Computed values

free-standing defect-free h-BN monolayer with one Cr adatom, at 6% biaxial tensile strain, at the transition state for crossing the sheet; r2SCAN+rVV10; vertical distance from the sheet midplane: 0.24 angstrom; Bader charge on the Cr atom: 1.08 e; Hirshfeld moment on Cr: 2.06 μ_B; total spin moment M_tot: 2 μ_B; minimum Cr–N separation: 1.86 angstrom; minimum Cr–B separation: 1.90 angstrom
gas-phase dissociation AlH(iBu) → AlH + iBu; B2GP-PLYP-D3(BJ)//ωB97X-D3(BJ) (remark: not checked against measurements); energy required to break the bond at T = 0 K: 1.80 eV